Simulation summary

Within r2SCAN+rVV10, the etch step (*Si)2(*SiF)SiF + CF2(g) → (*Si)(*SiF)SiF-CF2-*Si (CF2 inserting into the Si-Si back bond) on (2×1)-reconstructed Si(100) surface with each dimer atom capped by a single F (supercell cross-section 1.18 nm²) (remark: so low a frequency is only rough) is found to have a lower-bound value of the transition structure's imaginary frequency of 151 cm-1.

Within rev-vdW-DF2, a bilayer of GaSe-type GaInSe2 (Se-In-Ga-Se from the bottom) on SnSe2 in AbC BccB stacking (sites lettered from the bottom, anions in capitals, strained to a common lattice) (remark: not checked against measurements) is found to have an Ev vs. top-surface vacuum level of -5.821 eV and an energy of the conduction band bottom with the top-side vacuum level set to zero of -5.247 eV.

A defect pair of Y incorporated on the Al sublattice and Zn incorporated on the Al sublattice in sapphire (aluminum(III) oxide) (charge +1, spin 1, about C1 symmetry, nucleus: Y with 8 O at 2.07 to 3.03 Å, part of the defect, 3.09 Å from the atom with the most spin) was studied in r2SCAN on HSE06 geometries (remark: the isotropic part lacks core polarization), where its ⁸⁹Y isotropic hyperfine coupling constant equals -5.62 MHz and its ⁸⁹Y dipolar hyperfine coupling constant T (A∥ = A_iso + 2T) equals -1.86 MHz.

Within rev-vdW-DF2, the band of the C-C stretch of CH3 bonded to C (mixed with the N-C stretch of CH2 bonded to C and N; Si-N stretch of NH bonded to Hf and Si; the lower in wavenumber of 2 such; 2 modes per cell) at the reacting site after the step N-H* + Hf(NEtMe)4 → N-Hf(NEtMe)3* + HNEtMe on β-Si₃N₄(0001) with surface densities of 6.0 nm⁻² for NH₂ and 6.0 nm⁻² for NH (supercell cross-section 1.5 nm²) (remark: such values missed their lab check in r2SCAN+rVV10; the product may have lower forms) is found to have a mean harmonic wavenumber weighted by IR intensity of 858 cm-1.

Within RPBE on r2SCAN+rVV10 geometries, an orthorhombic (Pca2_1) HfO₂(111) ferroelectric capacitor with Ru(0001) electrodes at zero bias (6 cation planes thick, hcp Ru strained to fit the film, abrupt single-domain model, polarization counted from cubic fluorite, with 1 O added for each outermost cation at its top interface) (remark: not checked against measurements) is found to have a polarisation-induced change in mean electron barrier Δφn (both interfaces, up state minus down state) of -0.02 eV and an energy per unit area for upward polarization relative to downward of -0.52 J/m².

the reaction Ti(N(CH3)2)2Cl2* → Ti(CH3NCH2)(N(CH3)2)Cl2* + H* on Al-terminated γ-TiAl(110) precovered with 7.3 Cl per nm² (cell cross-section 1.37 nm^2) was studied in optB88-vdW//rev-vdW-DF2 (remark: the same calculation in rev-vdW-DF2 missed its lab check on clean surfaces' barriers; the surface itself rearranges; the layer rearranges into a lower form than its reference; the layer has a lower arrangement that the search missed; the barrier may be too high, as the path starts above the reactants' lowest state; counts from the reactant's rearranged layer; the top may be too high, as its layer is in a higher form than the reactant's; the search may have missed a lower arrangement of the layer; may include a further rebuilding of the surface; the layer is metastable; the barrier may be too low, as DFT didn't follow the whole path), where its transition-state energy relative to the adsorbed reactant equals 1.13 eV.

A defect pair of F incorporated on the O sublattice and Y incorporated on the Hf sublattice in hafnon (hafnium(IV) silicate) (charge +1, spin 1/2, about Cs symmetry, nucleus: Y with 7 O at 2.16 to 2.45 Å and 1 F at 2.30 Å, part of the defect, 2.45 Å from the atom with the most spin) was studied in r2SCAN on HSE06 geometries (remark: the isotropic part lacks core polarization), where its ⁸⁹Y isotropic hyperfine coupling constant equals 2.46 MHz and its ⁸⁹Y dipolar hyperfine coupling constant T (A∥ = A_iso + 2T) equals 0.12 MHz.

A Cl atom (bonded to Si, and to Zn of the surface) of intact adsorbed SiMe3Cl on bare zinc-blende ZnS(110) (surface coverage 0.82 nm⁻²) was studied in HSE06 ΔSCF on r2SCAN+rVV10 geometries (remark: not checked against measurements), where its Cl 2p3/2 XPS chemical shift from Cl bound to Si in gas-phase chlorotrimethylsilane (TMSCl) equals -0.07 eV.